Calculated properties

MACE-MPA-0 (machine-learned potential) gives hexagonal BaAl3GaO7 (No. 173) a polycrystalline shear wave velocity of 4.077 km/s and an elastic Debye temperature θ_D of 585.4 K.
PET-OMAD-S (machine-learned potential) predicts that Mg2Hg2SeS3 (Pm) has a polycrystalline shear wave velocity of 1.677 km/s and an elastic Debye temperature θ_D of 193.4 K.
r²SCAN predicts that monoclinic LuSc3C3 (No. 9) has a polycrystalline shear wave velocity of 3.220 km/s and an elastic Debye temperature θ_D of 443.3 K.
PBEsol gives monoclinic Sc4Ga2Ge3O15 (No. 9) a polycrystalline shear wave velocity of 3.724 km/s and an elastic Debye temperature θ_D of 540.8 K.
PET-OMat-S (machine-learned potential) gives cubic Ta12Ir3Rh (No. 202) a polycrystalline shear wave velocity of 2.401 km/s and an elastic Debye temperature θ_D of 309.3 K.
MACE-MPA-0 (machine-learned potential) gives Cu2AlGaSeTe3 (Cm) a polycrystalline shear wave velocity of 1.974 km/s and an elastic Debye temperature θ_D of 219.5 K.
PET-MAD-S 1.6 (machine-learned potential) predicts that monoclinic Sc6AsP2Sb2Bi (No. 12) has a polycrystalline shear wave velocity of 3.147 km/s and an elastic Debye temperature θ_D of 367.7 K.
MACE-MPA-0 (machine-learned potential) gives tetragonal Ca4Cu8SiGeAs6 (No. 121) a polycrystalline shear wave velocity of 2.116 km/s and an elastic Debye temperature θ_D of 271.4 K.
PBEsol gives orthorhombic MgPb2SSe2 (No. 44) a polycrystalline shear wave velocity of 1.965 km/s and an elastic Debye temperature θ_D of 223.8 K.
r²SCAN predicts that Mn4Ga4Al3In (Imm2) (remark: doubtful) has a polycrystalline shear wave velocity of 3.177 km/s and an elastic Debye temperature θ_D of 407.1 K.
r²SCAN gives cubic MgBe3Po4 (No. 215) a polycrystalline shear wave velocity of 1.891 km/s and an elastic Debye temperature θ_D of 206.2 K.
MACE-MPA-0+D3(BJ) (machine-learned potential) predicts that triclinic RbCdInI5Br (No. 1) (remark: doubtful: it relaxed to a cell whose proportions differ from the given one's by over 8%) has a polycrystalline shear wave velocity of 0.977 km/s and an elastic Debye temperature θ_D of 95.23 K.
PET-OMat-S (machine-learned potential) predicts that Ti8FeCo3In4 (P1) has a polycrystalline shear wave velocity of 2.425 km/s and an elastic Debye temperature θ_D of 315.2 K.
Stillinger-Weber (force field) predicts that Zn5CdS2SeTe3 (Cm) has a polycrystalline shear wave velocity of 2.456 km/s and an elastic Debye temperature θ_D of 278.4 K.
PET-OMat-S (machine-learned potential) predicts that Eu2MgZnAl6 (C222) has a polycrystalline shear wave velocity of 2.894 km/s and an elastic Debye temperature θ_D of 342.1 K.
PET-OMat-S (machine-learned potential) gives monoclinic MnCr3Co4Ge4 (No. 12) a polycrystalline shear wave velocity of 2.872 km/s and an elastic Debye temperature θ_D of 415.4 K.
rigid-ion Morse (force field) predicts that monoclinic Mg2Zn2SnSiO8 (No. 12) has a polycrystalline shear wave velocity of 3.639 km/s and an elastic Debye temperature θ_D of 549.9 K.
PET-OMAD-S (machine-learned potential) gives monoclinic Ir2BiAsS2 (No. 4) a polycrystalline shear wave velocity of 2.743 km/s and an elastic Debye temperature θ_D of 348.3 K.
PET-OMat-S (machine-learned potential) predicts that orthorhombic TaMo3Rh2Co2 (No. 42) has a polycrystalline shear wave velocity of 2.783 km/s and an elastic Debye temperature θ_D of 384.1 K.
PBEsol gives Sc4Ta2B3C (P1) a polycrystalline shear wave velocity of 3.276 km/s and an elastic Debye temperature θ_D of 435.5 K.
r²SCAN gives triclinic Ti3Rh3Pt3Cu2Pd (No. 2) a polycrystalline shear wave velocity of 2.950 km/s and an elastic Debye temperature θ_D of 406.1 K.
PET-OMat-S (machine-learned potential) predicts that orthorhombic MnPd2Pt2Zn3 (No. 47) has a polycrystalline shear wave velocity of 2.158 km/s and an elastic Debye temperature θ_D of 294.5 K.
rigid-ion Morse (force field) gives monoclinic Ba3Zn2NiO6 (No. 5) a polycrystalline shear wave velocity of 2.262 km/s and an elastic Debye temperature θ_D of 292.9 K.
r²SCAN predicts that tetragonal BeCdHg2Te4 (No. 82) has a polycrystalline shear wave velocity of 1.647 km/s and an elastic Debye temperature θ_D of 173.5 K.